DFT results

HSE06 gives NaBeP [P4/nmm] a computed electronic band gap of 2.22 eV.
r2SCAN gives LaPt2B [P6222, #180] a bulk modulus B0 of 136 GPa.
r2SCAN+D4 predicts that GaSe2S4Cl3 [P-1, #2] has a mass per unit volume of 2.77 g/cm³ and an energy relative to competing phases of 27 meV per atom.
r2SCAN+rVV10 gives La2SnS4 [I-42d, #122] a mass per unit volume of 5.24 g/cm³, an energy relative to competing phases of 48 meV per atom and a cohesion energy of 5.38 eV atom⁻¹.
PBEsol predicts that LuB2C2 [Pbam, #55] has a mass per unit volume of 7.53 g/cm³ and a density of states at the Fermi energy of 0.17 per eV per atom.
vdW-DF3-opt2 predicts that GeAs2Te4 [R-3m, #166] has an atomic volume of 27.7 Å^3/atom.
r2SCAN+rVV10 predicts that Cs2PbSn [Pnn2, #34] has a magnetization M of 0.00 Bohr magnetons per atom.
HSEsol predicts that SrAg2Br4 [C2/m, #12] has a magnetization M of 0.00 Bohr magnetons per atom.
PBE predicts that Cr2PSe3Br3 [Cc, #9] has a magnetization M of 0.67 Bohr magnetons per atom.
r2SCAN+rVV10 gives Nb3Se2I4 [Cc] a magnetization M of 0.00 Bohr magnetons per atom.
r2SCAN+U gives LiFeNbO4 [Cm, #8] a magnetization M of 0.00 Bohr magnetons per atom.
r2SCAN gives LiInSi2O6 [C2/c, #15] a magnetization M of 0.00 Bohr magnetons per atom.